According to DFT (LDA), CaGe2 (space group P6/mmm) has a volume per atom of 21.7 Å³ per atom.

According to DFT (LDA), Cd2STe (space group P-4m2) (+0.5% (110) biaxial strain) has a calculated band gap of 0.50 eV.